First-principles data

Calculations on the elementary step TiF4* + SiCl3* → TiF3* + SiCl3F* on Si-terminated C54-TiSi2(111) with harmonic transition-state theory on RPBE//rev-vdW-DF2 (remark: a lower path, on which other bonds change too, may exist; further bonds break past the saddle) yield a log10 of the forward rate constant in s⁻¹ at 200 °C, per site at unit coverages of -13.2, a log10 of the forward rate constant in s⁻¹ at 300 °C, per site at unit coverages of -9.1, a log10 of the forward rate constant in s⁻¹ at 400 °C, per site at unit coverages of -6.2 and a lg(k_rev/s⁻¹) at 300 °C, site-normalised, unit coverages of -7.1.
Calculations on splitting of Mo(CH2CHCH2)(CO)2* into co-products Mo(CO)2* and CH2CHCH2* on the (110) face of molybdenum with harmonic transition-state theory on rev-vdW-DF2 (remark: this method missed its lab check on barriers; the barrier may be too low, as DFT didn't follow the whole path) yield a 200 °C forward rate constant, log10(k/s⁻¹) of 6.1, a 300 °C forward rate constant, log10(k/s⁻¹) of 7.3, a 400 °C forward rate constant, log10(k/s⁻¹) of 8.1 and a lg(k_rev/s⁻¹) at 300 °C, site-normalised, unit coverages of 5.6.
With harmonic transition-state theory on r2SCAN+rVV10//rev-vdW-DF2, we obtain for the reaction Ru(C2H5)Cp(CO)2* → Ru(C2H4)Cp(CO)2* + H* on Ru(10-11) (remark: the same calculation in rev-vdW-DF2 missed its lab check on barriers) a 200 °C forward rate constant, log10(k/s⁻¹) of 8.6, a 300 °C forward rate constant, log10(k/s⁻¹) of 9.2, a 400 °C forward rate constant, log10(k/s⁻¹) of 9.7 and a log10 of the reactive sticking probability at 300 °C of 0.0.
Calculations on the surface reaction CH3NCH* + O* ⟶ CH3NC* + OH* on the Cu(111) slab with harmonic transition-state theory on RPBE//rev-vdW-DF2 yield a log10 of the forward rate constant in s⁻¹ at 200 °C, per site at unit coverages of 10.2, a log10 of the forward rate constant in s⁻¹ at 300 °C, per site at unit coverages of 10.8, a log10 of the forward rate constant in s⁻¹ at 400 °C, per site at unit coverages of 11.3 and a lg(k_rev/s⁻¹) at 300 °C, site-normalised, unit coverages of 3.6.
Calculations on the reaction Al(C2H5)2(EtCp)* → Al(C2H5)(EtCp)* + C2H5* on Al/Ni-terminated NiAl(110) with harmonic transition-state theory on rev-vdW-DF2 (remark: this method missed its lab check on barriers; a bond is so stretched that an adsorbate may be little more than its pieces; the path may not begin at the reactant's pose) yield a 200 °C forward rate constant, log10(k/s⁻¹) of 9.6, a 300 °C forward rate constant, log10(k/s⁻¹) of 10.0 and a 400 °C forward rate constant, log10(k/s⁻¹) of 10.4.
With harmonic transition-state theory on rev-vdW-DF2, we obtain for the dissociation of adsorbed Al(CH3)2Cl into adsorbed Al(CH3)Cl and CH3 on Cu-precovered, Al-terminated θ-CuAl2(001) (21.9 Cu/nm²) (in-plane cell area 1.46 nm²) (remark: this method missed its lab check on clean surfaces' barriers; the surface itself rearranges; the layer rearranges into a lower form than its reference; an adsorbed state may be short-lived; it may split as it lands; the layer has a lower arrangement that the search missed; the barrier may be too high, as the path starts above the reactants' lowest state; counts from the reactant's rearranged layer; the top may be too high, as its layer is in a higher form than the reactant's; the layer is metastable; may be too fast, as any rise to the separated fragments isn't counted) a 200 °C forward rate constant, log10(k/s⁻¹) of 5.6, a 300 °C forward rate constant, log10(k/s⁻¹) of 7.0 and a 400 °C forward rate constant, log10(k/s⁻¹) of 7.9.
With harmonic transition-state theory on optB88-vdW//rev-vdW-DF2, we obtain for the H-transfer step from adsorbed N(CH3)3 to the Ir(111) surface, N(CH3)3* → CH3N(CH2)CH3* + H* (remark: the same calculation in rev-vdW-DF2 missed its lab check on barriers) a 200 °C forward rate constant, log10(k/s⁻¹) of 4.7, a 300 °C forward rate constant, log10(k/s⁻¹) of 6.1, a 400 °C forward rate constant, log10(k/s⁻¹) of 7.1, a lg(k_rev/s⁻¹) at 300 °C, site-normalised, unit coverages of 3.3 and a log10 of the reactive sticking probability at 300 °C of -0.1.
Calculations on Ni(CO)2(ads) → Ni(CO)(ads) + CO(ads) on δ-Ni2Si(100) with Ni termination, axes b < a < c with harmonic transition-state theory on optB88-vdW//rev-vdW-DF2 (remark: the same calculation in rev-vdW-DF2 missed its lab check on barriers) yield a 200 °C forward rate constant, log10(k/s⁻¹) of 12.2, a 300 °C forward rate constant, log10(k/s⁻¹) of 12.4, a 400 °C forward rate constant, log10(k/s⁻¹) of 12.5 and a lg(k_rev/s⁻¹) at 300 °C, site-normalised, unit coverages of 8.2.
Calculations on CHC* → C2* + H* on the Si-terminated (10-11) surface of hexagonal MoSi2 with harmonic transition-state theory on rev-vdW-DF2 (remark: this method missed its lab check on barriers; the barrier may be too low, as DFT didn't follow the whole path) yield a 200 °C forward rate constant, log10(k/s⁻¹) of -3.3, a 300 °C forward rate constant, log10(k/s⁻¹) of -0.3, a 400 °C forward rate constant, log10(k/s⁻¹) of 1.8 and a lg(k_rev/s⁻¹) at 300 °C, site-normalised, unit coverages of 7.3.
Calculations on the transformation of surface-bound Mo(NH3)Cl into surface-bound Mo(HCl)(NH2) on the Mo/N-terminated (001) facet of β-phase Mo2N with harmonic transition-state theory on RPBE//rev-vdW-DF2 (remark: only an estimate, as no saddle converged) yield a 200 °C forward rate constant, log10(k/s⁻¹) of -6.1, a 300 °C forward rate constant, log10(k/s⁻¹) of -2.7, a 400 °C forward rate constant, log10(k/s⁻¹) of -0.2 and a 300 °C reverse rate constant, log10(k/s⁻¹) of 10.7.
Calculations on the elementary step Ni(CH2CHCH)* + * → Ni* + CH2CHCH* on NiSi(111) (Ni/Si termination) with harmonic transition-state theory on RPBE//rev-vdW-DF2 (remark: the saddle has no imaginary mode on a rigid slab) yield a 200 °C forward rate constant, log10(k/s⁻¹) of 4.9, a 300 °C forward rate constant, log10(k/s⁻¹) of 6.2, a 400 °C forward rate constant, log10(k/s⁻¹) of 7.2 and a lg(k_rev/s⁻¹) at 300 °C, site-normalised, unit coverages of 5.3.
With harmonic transition-state theory on RPBE//rev-vdW-DF2, we obtain for the decomposition of adsorbed cyclo[CCHCHCHCH] to adsorbed cyclo[CCCHCHCH] and adsorbed H on Si-terminated PtSi(011) (cell axes b < a < c) a 200 °C forward rate constant, log10(k/s⁻¹) of 1.1, a 300 °C forward rate constant, log10(k/s⁻¹) of 3.2, a 400 °C forward rate constant, log10(k/s⁻¹) of 4.7 and a lg(k_rev/s⁻¹) at 300 °C, site-normalised, unit coverages of 1.8.
Calculations on the reaction RuCp2* → Ru(cyclo[CCHCHCHCH])(Cp)* + H* on Ru/Si-terminated CsCl-type RuSi(110) with harmonic transition-state theory on RPBE//rev-vdW-DF2 (remark: the barrier may be too low, as DFT didn't follow the whole path; the reactant is unbound in this method, so this means little) yield a 200 °C forward rate constant, log10(k/s⁻¹) of 6.2, a 300 °C forward rate constant, log10(k/s⁻¹) of 7.3 and a 400 °C forward rate constant, log10(k/s⁻¹) of 8.0.
Calculations on the reaction Al(CH3CH(CH2)CH3)(EtCp)* → Al(CH3CH(CH2)CH3)* + (EtCp)* on Al-terminated RuAl(100) with harmonic transition-state theory on optB88-vdW//rev-vdW-DF2 (remark: the same calculation in rev-vdW-DF2 missed its lab check on barriers) yield a 200 °C forward rate constant, log10(k/s⁻¹) of 4.7, a 300 °C forward rate constant, log10(k/s⁻¹) of 6.2, a 400 °C forward rate constant, log10(k/s⁻¹) of 7.3 and a lg(k_rev/s⁻¹) at 300 °C, site-normalised, unit coverages of 7.9.
Calculations on *Al(CH3)3Br → *Al(CH3)3 + *Br on Al3Ta(110) (Al-terminated) with harmonic transition-state theory on optB88-vdW//rev-vdW-DF2 (remark: the same calculation in rev-vdW-DF2 missed its lab check on barriers; only an estimate, as no saddle converged) yield a 200 °C forward rate constant, log10(k/s⁻¹) of 10.9, a 300 °C forward rate constant, log10(k/s⁻¹) of 11.4, a 400 °C forward rate constant, log10(k/s⁻¹) of 11.8 and a lg(k_rev/s⁻¹) at 300 °C, site-normalised, unit coverages of 9.8.
With harmonic transition-state theory on optB88-vdW//rev-vdW-DF2, we obtain for the reaction Ti(N(CH3)2)Cl2* → Ti(N(CH3)2)Cl* + Cl* on Al-terminated Al3Ti(110) (remark: the same calculation in rev-vdW-DF2 missed its lab check on barriers) a 200 °C forward rate constant, log10(k/s⁻¹) of 7.7, a 300 °C forward rate constant, log10(k/s⁻¹) of 8.6 and a 400 °C forward rate constant, log10(k/s⁻¹) of 9.1.